First-principles data

Crystal	Symmetry	Theory	Remark	Highest optical phonon frequency at Γ [cm⁻¹]
Ta2Mn3Al	No. 123	PET-OMat-S (machine-learned potential)	without LO-TO splitting	327